According to vdW-DF-cx, CaLaZn in #107 has a formation energy per atom of -0.13 eV atom⁻¹.

At the DFT-HSE06 level, AgHg₂AlSe₄ in #121 (remark: doubtful: it includes the strain energy of another functional's geometry) shows a formation energy per atom of -0.54 eV atom⁻¹.

According to r2SCAN-L, C₁₆H₁₁ISe in #1 (remark: doubtful: it includes the strain energy of another functional's geometry) has a formation energy per atom of -0.03 eV atom⁻¹.

According to OFR2, CoCuAl in #107 (remark: doubtful: it includes the strain energy of another functional's geometry) has a formation energy per atom of -0.20 eV atom⁻¹.

At the DFT-r2SCAN level, Ru₄Al₅Ge in #65 shows a formation energy per atom of -0.67 eV atom⁻¹.

According to DFT-PBEsol, Pd3Co4Ru in Cm has a formation energy per atom of 0.14 eV atom⁻¹.

According to r2SCAN+D3(BJ), C₂H₅F₆N₂Bi in #14 has a formation energy per atom of -1.08 eV atom⁻¹.

According to DFT-r2SCAN, CoPtRu₂Si₅ in #156 has a formation energy per atom of -0.29 eV atom⁻¹.

According to DFT-r2SCAN, Na₂AgAuTe₂ in #187 has a formation energy per atom of -0.62 eV atom⁻¹.

According to DFT-r2SCAN, HfInS₂ in #166 has a formation energy per atom of -1.32 eV atom⁻¹.

At the DFT-HSE06 level, CdGa2S2Se2 in P1 shows a formation energy per atom of -0.78 eV atom⁻¹.

At the DFT-r2SCAN level, Ir6SnGe in P42/mcm shows a formation energy per atom of 0.01 eV atom⁻¹.